Computed values

We ran DFT (PBEsol) on the (010) surface of RuNiGe2 [Pmn21] (5.7 Å film) and found that its work function is 4.59 eV.